InGaZnO₄ (amorphous), Zn atom (bonded to 4 O; 2.50 Å from the defect) at interstitial H (charge +1; as a hydroxyl; nearest metals Zn at 2.4 Å, Zn at 2.5 Å, Zn at 2.6 Å, In at 2.7 Å and Zn at 2.9 Å) | r2SCAN meta-GGA (remark: such values missed their lab check; a learned potential made the glass; includes a lasting rearrangement of the glass) | ⁶⁷Zn quadrupole coupling C_Q (eQV_zz/h) -18.7 MHz | asymmetry η_Q of the quadrupole coupling tensor 0.40